{"formula": "Ga2Fe9Ge3Te8", "sg": "P-6m2, no. 187", "xc": "r2SCAN+DMFT at 600 K with no U on the anions and a fixed double counting", "visible light transmittance of a 10 nm metal film (DMFT) [%]": 41, "band gap in the paramagnetic state (DMFT optics) [eV]": 0.0, "DMFT optical conductivity integrated up to 0.5 eV, normalized to the band-structure value [%]": 69, "DMFT absorption coefficient at 5000 nm [per μm]": 16.3, "reflectance at a wavelength of 5000 nm from dynamical mean-field theory [%]": 71, "DMFT solar absorptance of a flat surface [%]": 58}
{"formula": "SnCo2Hf2Sb", "sg": "I-42d, no. 122", "xc": "r2SCAN+DMFT at 600 K with no U on the anions and a fixed double counting", "visible light transmittance of a 10 nm metal film (DMFT) [%]": 23, "band gap in the paramagnetic state (DMFT optics) [eV]": 0.0, "DMFT optical conductivity integrated up to 0.5 eV, normalized to the band-structure value [%]": 87, "DMFT absorption coefficient at 5000 nm [per μm]": 26.2, "reflectance at a wavelength of 5000 nm from dynamical mean-field theory [%]": 89, "DMFT solar absorptance of a flat surface [%]": 58}
{"formula": "GaFeMn2", "sg": "Imm2, no. 44", "xc": "r2SCAN+DMFT at 600 K with a fixed double counting", "visible light transmittance of a 10 nm metal film (DMFT) [%]": 22, "band gap in the paramagnetic state (DMFT optics) [eV]": 0.0, "DMFT optical conductivity integrated up to 0.5 eV, normalized to the band-structure value [%]": 60, "DMFT absorption coefficient at 5000 nm [per μm]": 24.4, "reflectance at a wavelength of 5000 nm from dynamical mean-field theory [%]": 81, "DMFT solar absorptance of a flat surface [%]": 39}
{"formula": "CoFeSi2", "sg": "P2_1/m, no. 11", "xc": "r2SCAN+DMFT at 600 K with a fixed double counting", "visible light transmittance of a 10 nm metal film (DMFT) [%]": 27, "band gap in the paramagnetic state (DMFT optics) [eV]": 0.0, "DMFT optical conductivity integrated up to 0.5 eV, normalized to the band-structure value [%]": 90, "DMFT absorption coefficient at 5000 nm [per μm]": 15.1, "reflectance at a wavelength of 5000 nm from dynamical mean-field theory [%]": 71, "DMFT solar absorptance of a flat surface [%]": 53}
{"formula": "Pt3Fe2", "sg": "Fdd2, no. 43", "xc": "r2SCAN+DMFT at 600 K with a fixed double counting", "visible light transmittance of a 10 nm metal film (DMFT) [%]": 17, "band gap in the paramagnetic state (DMFT optics) [eV]": 0.0, "DMFT optical conductivity integrated up to 0.5 eV, normalized to the band-structure value [%]": 61, "DMFT absorption coefficient at 5000 nm [per μm]": 31.0, "reflectance at a wavelength of 5000 nm from dynamical mean-field theory [%]": 85, "DMFT solar absorptance of a flat surface [%]": 31}